monoclinic Ca2RhHfO6 [P21/c]
functional: DFT (r2SCAN)
per-axis rms displacement of Ca atoms from equilibrium at 0 K: 0.049 Å
per-axis rms displacement of Rh atoms from equilibrium at 0 K: 0.028 Å
per-axis rms displacement of Hf atoms from equilibrium at 0 K: 0.027 Å
per-axis rms displacement of O atoms from equilibrium at 0 K: 0.057 Å

Ti2FeNiSb2 [R3m]
functional: DFT (r2SCAN)
per-axis rms displacement of Ti atoms from equilibrium at 0 K: 0.041 Å
per-axis rms displacement of Fe atoms from equilibrium at 0 K: 0.037 Å
per-axis rms displacement of Ni atoms from equilibrium at 0 K: 0.039 Å
per-axis rms displacement of Sb atoms from equilibrium at 0 K: 0.032 Å

tetragonal LaCo2Ge2 [I4/mmm]
functional: DFT (r2SCAN)
per-axis rms displacement of La atoms from equilibrium at 0 K: 0.035 Å
per-axis rms displacement of Co atoms from equilibrium at 0 K: 0.042 Å
per-axis rms displacement of Ge atoms from equilibrium at 0 K: 0.039 Å

monoclinic KMgTiCl6 [C2/c]
functional: r2SCAN+U+rVV10
per-axis rms displacement of K atoms from equilibrium at 0 K: 0.067 Å
per-axis rms displacement of Mg atoms from equilibrium at 0 K: 0.065 Å
per-axis rms displacement of Ti atoms from equilibrium at 0 K: 0.052 Å
per-axis rms displacement of Cl atoms from equilibrium at 0 K: 0.067 Å

tetragonal Na5GdMo4O16 [I41/a]
functional: DFT (r2SCAN)
per-axis rms displacement of Na atoms from equilibrium at 0 K: 0.068 Å
per-axis rms displacement of Gd atoms from equilibrium at 0 K: 0.032 Å
per-axis rms displacement of Mo atoms from equilibrium at 0 K: 0.037 Å
per-axis rms displacement of O atoms from equilibrium at 0 K: 0.064 Å

hexagonal La3ZnAlS7 [P63]
functional: DFT (r2SCAN)
per-axis rms displacement of La atoms from equilibrium at 0 K: 0.038 Å
per-axis rms displacement of Zn atoms from equilibrium at 0 K: 0.049 Å
per-axis rms displacement of Al atoms from equilibrium at 0 K: 0.051 Å
per-axis rms displacement of S atoms from equilibrium at 0 K: 0.053 Å

triclinic Sb8Se9S3 [P-1]
functional: r2SCAN+rVV10
per-axis rms displacement of Sb atoms from equilibrium at 0 K: 0.045 Å
per-axis rms displacement of Se atoms from equilibrium at 0 K: 0.046 Å
per-axis rms displacement of S atoms from equilibrium at 0 K: 0.058 Å

tetragonal Nb4Co5Bi5 [I-4]
functional: DFT (r2SCAN)
per-axis rms displacement of Nb atoms from equilibrium at 0 K: 0.034 Å
per-axis rms displacement of Co atoms from equilibrium at 0 K: 0.038 Å
per-axis rms displacement of Bi atoms from equilibrium at 0 K: 0.029 Å

rhombohedral Sr4PtO6 [R-3c]
functional: DFT (r2SCAN)
per-axis rms displacement of Sr atoms from equilibrium at 0 K: 0.039 Å
per-axis rms displacement of Pt atoms from equilibrium at 0 K: 0.026 Å
per-axis rms displacement of O atoms from equilibrium at 0 K: 0.057 Å

CsMn4Cl9 [I41/a]
functional: r2SCAN+U+rVV10
per-axis rms displacement of Cs atoms from equilibrium at 0 K: 0.053 Å
per-axis rms displacement of Mn atoms from equilibrium at 0 K: 0.054 Å
per-axis rms displacement of Cl atoms from equilibrium at 0 K: 0.060 Å

monoclinic triiron tetraselenide [C2/m]
functional: r2SCAN+rVV10
per-axis rms displacement of Fe atoms from equilibrium at 0 K: 0.052 Å
per-axis rms displacement of Se atoms from equilibrium at 0 K: 0.043 Å

monoclinic Cu2Ge(PO4)2(OH)2·4H2O [P21/c]
functional: DFT (r2SCAN)
per-axis rms displacement of Cu atoms from equilibrium at 0 K: 0.044 Å
per-axis rms displacement of Ge atoms from equilibrium at 0 K: 0.036 Å
per-axis rms displacement of H atoms from equilibrium at 0 K: 0.148 Å
per-axis rms displacement of P atoms from equilibrium at 0 K: 0.041 Å
per-axis rms displacement of O atoms from equilibrium at 0 K: 0.064 Å

cubic Rb2NiCl6 [Fm-3m]
functional: r2SCAN+U+rVV10
per-axis rms displacement of Rb atoms from equilibrium at 0 K: 0.054 Å
per-axis rms displacement of Ni atoms from equilibrium at 0 K: 0.043 Å
per-axis rms displacement of Cl atoms from equilibrium at 0 K: 0.061 Å

monoclinic MnPtS4 [C2/m]
functional: r2SCAN+rVV10
per-axis rms displacement of Mn atoms from equilibrium at 0 K: 0.043 Å
per-axis rms displacement of Pt atoms from equilibrium at 0 K: 0.029 Å
per-axis rms displacement of S atoms from equilibrium at 0 K: 0.048 Å

triclinic SrRhF6 [P-1]
functional: DFT (r2SCAN)
per-axis rms displacement of Sr atoms from equilibrium at 0 K: 0.046 Å
per-axis rms displacement of Rh atoms from equilibrium at 0 K: 0.035 Å
per-axis rms displacement of F atoms from equilibrium at 0 K: 0.064 Å

Cd2OSe [Cmc21]
functional: DFT (r2SCAN)
per-axis rms displacement of Cd atoms from equilibrium at 0 K: 0.046 Å
per-axis rms displacement of O atoms from equilibrium at 0 K: 0.061 Å
per-axis rms displacement of Se atoms from equilibrium at 0 K: 0.048 Å

hexagonal CsTlY2S4 [P-6m2]
functional: r2SCAN+rVV10
per-axis rms displacement of Cs atoms from equilibrium at 0 K: 0.044 Å
per-axis rms displacement of Tl atoms from equilibrium at 0 K: 0.045 Å
per-axis rms displacement of Y atoms from equilibrium at 0 K: 0.040 Å
per-axis rms displacement of S atoms from equilibrium at 0 K: 0.053 Å

orthorhombic potassium tritelluride [Pnma]
functional: r2SCAN+rVV10
per-axis rms displacement of K atoms from equilibrium at 0 K: 0.070 Å
per-axis rms displacement of Te atoms from equilibrium at 0 K: 0.047 Å

monoclinic silver hexafluorogermanate [P21/c]
functional: DFT (r2SCAN)
per-axis rms displacement of Ag atoms from equilibrium at 0 K: 0.054 Å
per-axis rms displacement of Ge atoms from equilibrium at 0 K: 0.046 Å
per-axis rms displacement of F atoms from equilibrium at 0 K: 0.074 Å

Heusler Co2MnSb [Fm-3m]
functional: DFT (r2SCAN)
per-axis rms displacement of Co atoms from equilibrium at 0 K: 0.039 Å
per-axis rms displacement of Mn atoms from equilibrium at 0 K: 0.040 Å
per-axis rms displacement of Sb atoms from equilibrium at 0 K: 0.031 Å

trigonal neodymium dioxymonocyanamide [P-3m1]
functional: DFT (r2SCAN)
per-axis rms displacement of Nd atoms from equilibrium at 0 K: 0.031 Å
per-axis rms displacement of C atoms from equilibrium at 0 K: 0.058 Å
per-axis rms displacement of O atoms from equilibrium at 0 K: 0.054 Å
per-axis rms displacement of N atoms from equilibrium at 0 K: 0.065 Å

monoclinic Ba3Ge2N2 [P21/m]
functional: r2SCAN+rVV10
per-axis rms displacement of Ba atoms from equilibrium at 0 K: 0.039 Å
per-axis rms displacement of Ge atoms from equilibrium at 0 K: 0.045 Å
per-axis rms displacement of N atoms from equilibrium at 0 K: 0.066 Å

tetragonal SrPdF4 [I4/mcm]
functional: DFT (r2SCAN)
per-axis rms displacement of Sr atoms from equilibrium at 0 K: 0.041 Å
per-axis rms displacement of Pd atoms from equilibrium at 0 K: 0.037 Å
per-axis rms displacement of F atoms from equilibrium at 0 K: 0.065 Å

tetragonal Ba2Ag2SeSF2 [P4mm]
functional: DFT (r2SCAN)
per-axis rms displacement of Ag atoms from equilibrium at 0 K: 0.052 Å
per-axis rms displacement of Ba atoms from equilibrium at 0 K: 0.038 Å
per-axis rms displacement of Se atoms from equilibrium at 0 K: 0.045 Å
per-axis rms displacement of S atoms from equilibrium at 0 K: 0.057 Å
per-axis rms displacement of F atoms from equilibrium at 0 K: 0.065 Å

Ba2LaPaO6 [P21/c]
functional: DFT (r2SCAN)
per-axis rms displacement of Ba atoms from equilibrium at 0 K: 0.039 Å
per-axis rms displacement of La atoms from equilibrium at 0 K: 0.033 Å
per-axis rms displacement of Pa atoms from equilibrium at 0 K: 0.026 Å
per-axis rms displacement of O atoms from equilibrium at 0 K: 0.067 Å

Mn2PtS6 [C2/m]
functional: r2SCAN+rVV10
per-axis rms displacement of Mn atoms from equilibrium at 0 K: 0.042 Å
per-axis rms displacement of Pt atoms from equilibrium at 0 K: 0.029 Å
per-axis rms displacement of S atoms from equilibrium at 0 K: 0.048 Å

Ca2PtAlO6 [P21/c]
functional: DFT (r2SCAN)
per-axis rms displacement of Ca atoms from equilibrium at 0 K: 0.047 Å
per-axis rms displacement of Pt atoms from equilibrium at 0 K: 0.024 Å
per-axis rms displacement of Al atoms from equilibrium at 0 K: 0.044 Å
per-axis rms displacement of O atoms from equilibrium at 0 K: 0.054 Å

RbK2Zn2F7 [I4/mmm]
functional: DFT (r2SCAN)
per-axis rms displacement of Rb atoms from equilibrium at 0 K: 0.045 Å
per-axis rms displacement of K atoms from equilibrium at 0 K: 0.060 Å
per-axis rms displacement of Zn atoms from equilibrium at 0 K: 0.041 Å
per-axis rms displacement of F atoms from equilibrium at 0 K: 0.068 Å

BaMg4Si3 [P4/mmm]
functional: DFT (r2SCAN)
per-axis rms displacement of Ba atoms from equilibrium at 0 K: 0.039 Å
per-axis rms displacement of Mg atoms from equilibrium at 0 K: 0.059 Å
per-axis rms displacement of Si atoms from equilibrium at 0 K: 0.053 Å

cubic Ag3VSe4 [P-43m]
functional: r2SCAN+rVV10
per-axis rms displacement of Ag atoms from equilibrium at 0 K: 0.054 Å
per-axis rms displacement of V atoms from equilibrium at 0 K: 0.044 Å
per-axis rms displacement of Se atoms from equilibrium at 0 K: 0.049 Å

BaAgScS3 [P21/m]
functional: DFT (r2SCAN)
per-axis rms displacement of Ag atoms from equilibrium at 0 K: 0.049 Å
per-axis rms displacement of Ba atoms from equilibrium at 0 K: 0.041 Å
per-axis rms displacement of Sc atoms from equilibrium at 0 K: 0.048 Å
per-axis rms displacement of S atoms from equilibrium at 0 K: 0.053 Å

scheelite-type strontium chromate
functional: DFT (r2SCAN)
per-axis rms displacement of Sr atoms from equilibrium at 0 K: 0.043 Å
per-axis rms displacement of Cr atoms from equilibrium at 0 K: 0.040 Å
per-axis rms displacement of O atoms from equilibrium at 0 K: 0.064 Å